{"compound": "RbK(IO3)2", "space_group": "Pm", "method": "HSE06", "calculated direct band gap [eV]": 3.83}
{"compound": "gallium oxide chloride", "space_group": "#29", "method": "r2SCAN+D4", "enthalpy of formation [eV/atom]": -1.79}
{"compound": "Li₂₁Nb₃Cu₂Te₄", "space_group": "#129", "system": "ISPIN = 1", "method": "r²SCAN", "atomic volume [Å³ per atom]": 20.7}
{"compound": "ThSbTe₂", "space_group": "#38", "method": "r2SCAN, from the optical spectrum", "free-carrier plasma energy [eV]": 5.08}
{"compound": "LuAgPb", "space_group": "#186", "method": "PBEsol with the coupling to phonons", "electronic specific heat coefficient γ [mJ/(mol K²)]": 1.23}
{"compound": "Ra₃Ba₂Ge₃", "space_group": "#121", "method": "r²SCAN", "enthalpy of formation [eV/atom]": -0.53}
{"compound": "ScCuGe", "space_group": "#186", "method": "r²SCAN", "enthalpy of formation [eV/atom]": -0.71}
{"compound": "SrCdBiSb", "space_group": "#139", "method": "r2SCAN+rVV10", "enthalpy of formation [eV/atom]": -0.66}
{"compound": "Ti₂Mo", "space_group": "#164", "method": "PBEsol with the coupling to phonons", "electronic specific heat coefficient γ [mJ/(mol K²)]": 16.00}
{"compound": "Ga₃(NH₃)₂Cl₇", "space_group": "#1", "method": "r2SCAN+D4", "atomic volume [Å³ per atom]": 18.9}
{"compound": "BaCa₂PtAu₃", "space_group": "#44", "method": "linear response in PBEsol", "electron-phonon coupling constant λ": 0.31}
{"compound": "thallium antimony disulfide", "space_group": "#15", "experiment": "TlSbS2 (weissbergite, P-1): density = 5.79 g/cm³", "method": "PBE", "ρ_calc [g/cc]": 5.25, "energy above the convex hull of competing phases [meV/atom]": 8, "cohesive energy [eV/atom]": 3.04}